{"formula": "V2Fe3Ni4", "sg": "C2/m", "xc": "DFT (r2SCAN)", "remark": "doubtful", "density of electronic states g(E) within roughly 0.2 eV on either side of the Fermi level [states/eV per atom]": 0.729, "spin polarization ratio near the Fermi energy [%]": -31.28, "largest single-site spin moment (m_max) [μB]": 2.644}
{"formula": "CrPd3Au", "sg": "C2/c, #15", "case": "ferromagnetic", "xc": "DFT (r2SCAN)", "density of electronic states g(E) within roughly 0.2 eV on either side of the Fermi level [states/eV per atom]": 0.998, "spin polarization ratio near the Fermi energy [%]": 58.02, "largest single-site spin moment (m_max) [μB]": 3.572}
{"formula": "LaPtIn4Ga2", "sg": "P4/mmm, #123", "case": "under biaxial strain of -1.5% in the (001) plane", "xc": "r2SCAN-L", "density of electronic states g(E) within roughly 0.2 eV on either side of the Fermi level [states/eV per atom]": 0.277}
{"formula": "PdGaSn", "sg": "P4mm", "case": "at 4 GPa", "xc": "DFT (r2SCAN)", "density of electronic states g(E) within roughly 0.2 eV on either side of the Fermi level [states/eV per atom]": 0.428}
{"formula": "BaSr2Hg4", "sg": "Immm, #71", "xc": "AM05", "density of electronic states g(E) within roughly 0.2 eV on either side of the Fermi level [states/eV per atom]": 0.652}
{"formula": "PtPdSb4", "sg": "P4/mmm", "xc": "DFT (r2SCAN)", "density of electronic states g(E) within roughly 0.2 eV on either side of the Fermi level [states/eV per atom]": 0.286}
{"formula": "TiSe2", "sg": "R-3m, #166", "xc": "rev-vdW-DF2", "density of electronic states g(E) within roughly 0.2 eV on either side of the Fermi level [states/eV per atom]": 0.316}
{"formula": "Au8Al", "sg": "C2/m", "xc": "TM", "remark": "doubtful", "density of electronic states g(E) within roughly 0.2 eV on either side of the Fermi level [states/eV per atom]": 0.323}
{"formula": "Ni3In2Te2", "sg": "C2/m, #12", "case": "under biaxial strain of +0.5% in the (100) plane", "xc": "vdW-DF-C09", "density of electronic states g(E) within roughly 0.2 eV on either side of the Fermi level [states/eV per atom]": 0.504, "E_strained − E_unstrained [meV/atom]": 0.458, "mean in-plane normal stress in the tension-positive convention [GPa]": 0.615}
{"formula": "ordered ZnGa0.5Al0.5", "sg": "C2/m, #12", "case": "under biaxial strain of +2.4% in the (001) plane", "xc": "DFT (r2SCAN)", "remark": "doubtful: the k-mesh, or the interpolation on it, may be too coarse", "density of electronic states g(E) within roughly 0.2 eV on either side of the Fermi level [states/eV per atom]": 0.292, "average Fermi velocity [10⁵ m/s]": 13.96}
{"formula": "Pd6Si", "sg": "P4/mmm, #123", "xc": "DFT (r2SCAN)", "density of electronic states g(E) within roughly 0.2 eV on either side of the Fermi level [states/eV per atom]": 0.487, "Hill-averaged shear modulus G_H [GPa]": 56.77, "polycrystalline Young's modulus (Hill) [GPa]": 154.0, "single-crystal elastic constant C11 [GPa]": 234.2, "single-crystal elastic constant C12 [GPa]": 165.1, "single-crystal elastic constant C13 [GPa]": 140.4}
{"formula": "CoSn", "sg": "Pm-3m", "xc": "hybrid DFT (HSE06)", "density of electronic states g(E) within roughly 0.2 eV on either side of the Fermi level [states/eV per atom]": 0.287, "spin polarization ratio near the Fermi energy [%]": 28.58, "largest single-site spin moment (m_max) [μB]": 1.284}
{"formula": "Hf4Si2GeZn", "sg": "P-6m2, #187", "xc": "PBEsol+SOC", "density of electronic states g(E) within roughly 0.2 eV on either side of the Fermi level [states/eV per atom]": 0.523}
{"formula": "Y3PdCd2", "sg": "P4/mmm, #123", "xc": "DFT (r2SCAN)", "density of electronic states g(E) within roughly 0.2 eV on either side of the Fermi level [states/eV per atom]": 0.685}
{"formula": "K2ZnCoH6", "sg": "P-3m1", "xc": "rev-vdW-DF2+SOC", "density of electronic states g(E) within roughly 0.2 eV on either side of the Fermi level [states/eV per atom]": 0.274, "largest single-site spin moment (m_max) [μB]": 0.355, "largest absolute orbital contribution to an atom's magnetic moment [μB]": 0.015}
{"formula": "WNi4Al", "sg": "F-43m, #216", "case": "at the lattice parameters of WMn4Al", "xc": "DFT (r2SCAN)", "density of electronic states g(E) within roughly 0.2 eV on either side of the Fermi level [states/eV per atom]": 0.791, "spin polarization ratio near the Fermi energy [%]": 39.04}
{"formula": "Pt5PbP", "sg": "P4/mmm, #123", "case": "under biaxial strain of -1.2% in the (110) plane", "xc": "DFT (PBEsol)", "density of electronic states g(E) within roughly 0.2 eV on either side of the Fermi level [states/eV per atom]": 0.371, "E_strained − E_unstrained [meV/atom]": 5.700, "mean in-plane normal stress in the tension-positive convention [GPa]": -4.759}
{"formula": "ScCo2Ga4", "sg": "R-3m", "case": "on the lattice of ScIr2Ga4", "xc": "HSE12s", "density of electronic states g(E) within roughly 0.2 eV on either side of the Fermi level [states/eV per atom]": 0.462}
{"formula": "Pt7Ni", "sg": "Fm-3m, #225", "case": "-3% uniaxial strain parallel to [111]", "xc": "DFT (PBEsol)", "density of electronic states g(E) within roughly 0.2 eV on either side of the Fermi level [states/eV per atom]": 1.610, "spin polarization ratio near the Fermi energy [%]": -25.25, "largest single-site spin moment (m_max) [μB]": 0.887, "E_strained − E_unstrained [meV/atom]": 10.94, "uniaxial stress (tension positive) [GPa]": -8.397}
{"formula": "SrPtNi4", "sg": "P-6m2, #187", "xc": "DFT (PBEsol)", "density of electronic states g(E) within roughly 0.2 eV on either side of the Fermi level [states/eV per atom]": 1.300, "spin polarization ratio near the Fermi energy [%]": -30.86, "largest single-site spin moment (m_max) [μB]": 0.369}
{"formula": "Rh7In", "sg": "Fm-3m", "xc": "v2-sregTM", "density of electronic states g(E) within roughly 0.2 eV on either side of the Fermi level [states/eV per atom]": 1.058}
{"formula": "Ti3NbCoAl5", "sg": "P4mm, #99", "case": "-2% uniaxial strain parallel to [001]", "xc": "r2SCAN-L", "density of electronic states g(E) within roughly 0.2 eV on either side of the Fermi level [states/eV per atom]": 0.750}
{"formula": "Cr5Ru3", "sg": "Cmmm, #65", "xc": "DFT (PBEsol)", "density of electronic states g(E) within roughly 0.2 eV on either side of the Fermi level [states/eV per atom]": 0.937, "spin polarization ratio near the Fermi energy [%]": 9.68, "Hill-averaged shear modulus G_H [GPa]": 97.39, "polycrystalline Young's modulus (Hill) [GPa]": 260.4, "ν_VRH": 0.337, "longitudinal sound velocity v_l (polycrystalline) [km/s]": 6.445}
{"formula": "LaRhNiSnSb", "sg": "P4/nmm, #129", "xc": "DFT (PBEsol)", "density of electronic states g(E) within roughly 0.2 eV on either side of the Fermi level [states/eV per atom]": 0.632}